Calculated properties

r2SCAN run on CaLaPd2Cu2 (#164) finished: interband contribution to ε2 at 0.5 eV = 31, interband contribution to ε2 at 0.75 eV = 26, interband contribution to ε2 at 1 eV = 26, interband contribution to ε2 at 1.25 eV = 25, interband contribution to ε2 at 1.5 eV = 15, interband contribution to ε2 at 2 eV = 14
r2SCAN run on Zr3Co3Si (#12) finished: total magnetic moment per atom = 0.00 μ_B/atom
r²SCAN+U run on Ba5Co5O13Cl (#12) finished: electron DOS mass mde = 5.9 m0, NC (300 K) = 3.6e+20 cm^-3, energy offset of the next same-spin conduction band = 0.00 eV, spin splitting between the conduction band edges = 0.29 eV, hole effective mass mp* = 19 m0, mdh* = 5.7 m0
r2SCAN run on FrKN4 (#141) finished: heat of formation = -0.17 eV atom⁻¹
r2SCAN run on Hf4PdZn3 (#123) finished: principal EFG component Vzz at the Pd site = -6.19 ×10²¹ V/m², Pd quadrupolar asymmetry parameter ηQ = 0.00, magnitude of the Pd quadrupole coupling constant = 98.8 MHz, position of the highest-frequency peak in the palladium NQR spectrum = 29.7 MHz
r2SCAN run on CaRuO3 (#140) finished: spontaneous magnetization = 0.41 T, spin polarization ratio at the Fermi level = -100 %
r2SCAN run on Co5Rh (Amm2) finished: total magnetic moment per atom = 1.66 μ_B/atom
r2SCAN run on DyCoC (P42/mmc) finished: Dy 5d PDOS at EF (states/eV/Dy atom) = 0.079, Co 3d PDOS at EF (states/eV/Co atom) = 0.52, C 2p PDOS at EF (states/eV/C atom) = 0.086
r2SCAN run on ScCu2Al2 (#139) finished: ρλ along the worst axis = 10.9 ×10⁻¹⁶ Ω m²
r2SCAN run on Ni2PdCuN (#123) finished: bulk elastic modulus = 209 GPa
r2SCAN run on Sr2Pd4In3Sn (#115) finished: L* = 88, CIELAB red-green coordinate a* = -4, CIE 1976 b* coordinate = 17, C* = 18
r²SCAN+rVV10 run on Ba3YAs3 (#14) finished: Ba 5p orbital occupancy per atom = 6.0, band center ε_5p − E_VBM of occupied Ba states = -12.94 eV, Y 4d orbital occupancy per atom = 2.0, As 4s orbital occupancy per atom = 1.7, band center ε_4s − E_VBM of occupied As states = -8.78 eV, As 4p orbital occupancy per atom = 4.6
r²SCAN+rVV10 run on Rb2MnSeS2 (#12) finished: energy above the convex hull = 98 meV atom⁻¹, cohesive energy per atom = 3.41 eV atom⁻¹, volumetric mass density = 3.43 g/cc
r²SCAN+rVV10 run on Ba2Zn2SnAs4 (#12) finished: stiffness coefficient c44 = 37.3 GPa, stiffness coefficient c55 = 38.3 GPa, stiffness coefficient c66 = 32.7 GPa, stiffness coefficient c15 = 5.7 GPa, stiffness coefficient c25 = -1.5 GPa, stiffness coefficient c35 = 5.4 GPa
r2SCAN run on Hg3(AsO4)2 (#14) finished: heat of formation = -0.95 eV atom⁻¹; vs experiment: formation enthalpy -1271 kJ/mol (298 K)
r2SCAN run on ordered Hf0.25Ti0.75Zn2 (#156) finished: Fermi-level density of states g(EF) in the presence of SOC = 0.47 per eV per atom, cohesive energy per atom with spin-orbit coupling (SOC) = 2.94 eV atom⁻¹
r2SCAN run on Y2MoO4(SeO3)2 (#2) finished: hydrostatic pressure coefficient of the energy gap = -18.5 meV/GPa, calculated band gap volume deformation potential = 1.49 eV, calculated direct band gap deformation potential ∂Eg,dir/∂ln V = 1.26 eV, hydrostatic bulk modulus = 80.6 GPa
r2SCAN run on BaNi2S3 (#63) finished: total magnetic moment per atom = 0.00 μ_B/atom
HSE06 run on Co(O2)F2 (#13) finished: calculated minimum direct energy gap = 4.47 eV
r²SCAN+U run on Li2MnO2F (#2) finished: me* along a = 1.0 m0, effective mass of electrons (4° from the normal to the a–c plane) = 14 m0
r2SCAN run on Mo2SiP (#44) finished: plasma frequency ωp = 4.27 eV, root mean square (RMS) electron velocity on the Fermi surface = 4.49 ×10⁵ m/s, λ × ρ0 = 13.0 ×10⁻¹⁶ Ω m², ħω_p,min = 3.41 eV, largest intraband plasma frequency = 4.77 eV, figure of merit ρλ along the optimal transport axis = 10.5 ×10⁻¹⁶ Ω m²
r²SCAN+rVV10 run on C12H10BrNO (#2) finished: average atomic basin volume of carbon from Bader analysis = 10.3 Å3, average atomic basin volume of hydrogen from Bader analysis = 6.0 Å3, average atomic basin volume of oxygen from Bader analysis = 17.5 Å3, average atomic basin volume of nitrogen from Bader analysis = 21.7 Å3, average atomic basin volume of bromine from Bader analysis = 36.6 Å3
r2SCAN run on V3Zn3C (Fd-3m) finished: λ_dip (reflectance) = 530 nm, R at the reflectance dip = 47 %
r2SCAN run on HfSb (#194) finished: interband contribution to ε2 at 3 eV = 14, interband contribution to ε2 at 5 eV = 9.5